Calculated properties

* Ru-Pt-Cu-Al compound RuPt2CuAl2 (space group P-4m2, no. 115), neutral aluminum monovacancy (V_{Al}) (site 2 of 2), 24 atoms/cell: r²SCAN average outward displacement of the defect's nearest neighbors 0.022 Å, max. displacement of host atoms 0.238 Å
* HfZrSSe3 (space group P-3m1, no. 164), neutral zirconium-on-hafnium antisite defect (Zr_{Hf}), 48 atoms/cell: r²SCAN+D3(BJ) average outward displacement of the defect's nearest neighbors 0.018 Å, max. displacement of host atoms 0.026 Å
* CoPt6Sn (space group P4/mmm), neutral Pt vacancy (next to 2 Co, 8 Pt and 2 Sn), 32-atom cell: r²SCAN average outward displacement of the defect's nearest neighbors -0.041 Å, max. displacement of host atoms 0.152 Å
* Sc-Ir-Ni-Cu compound Sc4IrNiCu2 (space group R-3m, no. 166), neutral copper monovacancy (V_{Cu}), 32 atoms/cell: r²SCAN average outward displacement of the defect's nearest neighbors -0.041 Å, max. displacement of host atoms 0.081 Å
* Ni-Al-Sn compound NiAlSn (space group F-43m, no. 216), neutral tin monovacancy (V_{Sn}), 24 atoms/cell: r²SCAN average outward displacement of the defect's nearest neighbors 0.033 Å, max. displacement of host atoms 0.062 Å
* Ta-Al compound Ta4Al3 (space group P6/mmm, no. 191), neutral tantalum monovacancy (V_{Ta}) (15-fold site), 28 atoms/cell: r²SCAN average outward displacement of the defect's nearest neighbors 0.004 Å, max. displacement of host atoms 0.072 Å
* Rh-Pt-Al compound RhPtAl2 (space group Cmmm, no. 65), neutral aluminum-on-platinum antisite defect (Al_{Pt}), 32 atoms/cell: r²SCAN average outward displacement of the defect's nearest neighbors 0.005 Å, max. displacement of host atoms 0.102 Å
* Al2Se5 (space group C2/m), neutral Al vacancy, 42-atom cell: r²SCAN+D3(BJ) average outward displacement of the defect's nearest neighbors 0.018 Å, max. displacement of host atoms 0.449 Å
* Cs-Mg-Pb compound Cs2MgPb (space group Cmcm, no. 63), neutral cesium monovacancy (V_{Cs}), 32 atoms/cell: r²SCAN average outward displacement of the defect's nearest neighbors -0.079 Å, max. displacement of host atoms 0.532 Å
* Co3Ag2Cu3 (space group Cm), neutral Co vacancy (next to 2 Ag, 4 Co and 6 Cu), 24-atom cell: PBEsol average outward displacement of the defect's nearest neighbors -0.035 Å, max. displacement of host atoms 0.113 Å
* HPbOI (space group C2/m, no. 12), neutral hydrogen monovacancy (V_{H}), 32 atoms/cell: r²SCAN+rVV10 average outward displacement of the defect's nearest neighbors 0.220 Å, max. displacement of host atoms 0.220 Å
* HfZrNb2Sn2 (space group I4mm), neutral Hf vacancy, 30-atom cell: r²SCAN average outward displacement of the defect's nearest neighbors -0.131 Å, max. displacement of host atoms 0.160 Å
* indium gallium antimonide InGa5Sb6 (space group R3, no. 146), neutral antimony monovacancy (V_{Sb}) (site 2 of 4), 24 atoms/cell: r²SCAN average outward displacement of the defect's nearest neighbors -0.405 Å, max. displacement of host atoms 2.071 Å
* Ca-Mg-Rh compound CaMg8Rh4 (space group C2/m, no. 12), neutral rhodium monovacancy (V_{Rh}), 26 atoms/cell: r²SCAN average outward displacement of the defect's nearest neighbors 0.046 Å, max. displacement of host atoms 0.133 Å
* Sr-La-Au compound SrLa3Au4 (space group P4/mmm, no. 123), neutral strontium-on-lanthanum antisite defect (Sr_{La}) (site 2 of 3), 32 atoms/cell: r²SCAN average outward displacement of the defect's nearest neighbors 0.090 Å, max. displacement of host atoms 0.090 Å
* calcium platinum palladium germanide Ca2Pt3PdGe4 (space group P-4m2, no. 115), neutral palladium-on-platinum antisite defect (Pd_{Pt}) (4-fold site), 30 atoms/cell: r²SCAN average outward displacement of the defect's nearest neighbors 0.006 Å, max. displacement of host atoms 0.012 Å
* Y4ZnN3 (space group P63/mmc), neutral Y vacancy (6-fold site), 48-atom cell: r²SCAN average outward displacement of the defect's nearest neighbors 0.218 Å, max. displacement of host atoms 0.222 Å
* Sb3AsTe3 (space group C2/m), neutral Te-on-Sb antisite (site 3 of 3), 42-atom cell: r²SCAN+D3(BJ) average outward displacement of the defect's nearest neighbors 0.049 Å, max. displacement of host atoms 0.121 Å
* cobalt zinc silicide Co4ZnSi3 (space group R3, no. 146), neutral silicon monovacancy (V_{Si}), 32 atoms/cell: PBEsol average outward displacement of the defect's nearest neighbors -0.022 Å, max. displacement of host atoms 0.099 Å
* Ti-Nb-Al compound TiNbAl2 (space group P4/mmm, no. 123), neutral aluminum monovacancy (V_{Al}), 32 atoms/cell: r²SCAN average outward displacement of the defect's nearest neighbors -0.020 Å, max. displacement of host atoms 0.058 Å
* Ag-Zn-Al compound Ag4Zn2Al (space group Cmmm, no. 65), neutral silver monovacancy (V_{Ag}) (10-fold site), 28 atoms/cell: r²SCAN average outward displacement of the defect's nearest neighbors -0.056 Å, max. displacement of host atoms 0.145 Å
* YHBrI (space group P-6m2), neutral Br vacancy, 32-atom cell: rev-vdW-DF2 average outward displacement of the defect's nearest neighbors -0.056 Å, max. displacement of host atoms 0.140 Å
* Ga3AsSb2 (space group Pmm2), neutral Sb vacancy (site 2 of 3), 24-atom cell: r²SCAN average outward displacement of the defect's nearest neighbors -0.272 Å, max. displacement of host atoms 0.638 Å
* Y-Hf-Rh compound YHf2Rh3 (space group P4/mmm, no. 123), neutral yttrium monovacancy (V_{Y}), 24 atoms/cell: r²SCAN average outward displacement of the defect's nearest neighbors 0.004 Å, max. displacement of host atoms 0.126 Å